DFT results

[DFT-r2SCAN] KNa4I5 in I4/mmm: lattice constant a = 4.686 Å, lattice constant c = 32.78 Å, density = 3.532 g/cm³, mean distance to the nearest neighbour = 3.212 Å, shortest distance between two atoms = 3.172 Å